PBE+D3(BJ) run on 2H-WSe2 (P63/mmc), +1.5% biaxial strain in the (0001) plane finished: strain energy = 6.164 meV per atom, average in-plane stress (σxx + σyy)/2 (tensile > 0) = 3.303 GPa